Calculations on CoZn<sub>4</sub> [I4/mmm] with DFT-r2SCAN yield a reflectance at 450 nm of 63 %, a reflectance at 550 nm of 60 %, a reflectance at 633 nm of 60 % and a reflectance at 650 nm of 61 %.
With r2SCAN+U shifted to the HSE06 gap, we obtain for Mg<sub>2</sub>VO<sub>3</sub> [Immm] a refractive index n (λ → ∞) of 1.89, an electronic dielectric constant of 3.58, a n at 589 nm of 1.93, a zero-frequency electronic birefringence Δn(0) of 0.073, a birefringence at 589 nm of 0.090 and an Abbe value of 35.
With DFT-r2SCAN, we obtain for Sr4Ta2O9 [P-3c1] an average net Bader charge per Sr atom of 1.61 e, an average net Bader charge per Ta atom of 2.96 e and an average net Bader charge per O atom of -1.37 e.
Calculations on C<sub>12</sub>H<sub>26</sub>Br<sub>2</sub>N<sub>2</sub>O<sub>2</sub> [P-1] with r2SCAN+rVV10 shifted to the HSE06 gap yield a refractive index at 589 nm at 17° to the c axis of 1.64, a refractive index n at 23° from [100] (λ = 589 nm) of 1.66 and a refractive index at 589 nm in a direction 15° from the b axis of 1.67.
With DFT-r2SCAN, we obtain for MgAg<sub>8</sub>Au<sub>2</sub> [C2/m] a reflectance at 450 nm of 74 %, a reflectance at 550 nm of 92 %, a reflectance at 633 nm of 93 % and a reflectance at 650 nm of 94 %.
With DFT-r2SCAN, we obtain for LaScAl<sub>4</sub> [R-3m] an imaginary dielectric function ε<sub>2</sub> (interband only) at 3 eV of 20 and an imaginary dielectric function ε<sub>2</sub> (interband only) at 5 eV of 8.8.
With r2SCAN+rVV10 shifted to the HSE06 gap, we obtain for Cs<sub>2</sub>CaTe<sub>2</sub> [Ibam] an optical absorption edge at 1 μm⁻¹ (direct transitions only) of 3.42 eV, a calculated absorption onset energy minus bandgap of 0.36 eV, an optical absorption edge at 10 μm⁻¹ (direct transitions only) of 3.93 eV, a direct contribution to the absorption coefficient at 589 nm of 0.00 per μm and a η<sub>max</sub> of an ideal 0.5 μm thick solar cell (direct transitions only) of 1.4 %.
With DFT-r2SCAN, we obtain for Ti<sub>3</sub>AuC [P2<sub>1</sub>/m] an electric field gradient (EFG) V<sub>zz</sub> at carbon nuclei of -0.40 ×10²¹ V/m² and an electric field gradient asymmetry η at the carbon nucleus of 0.76.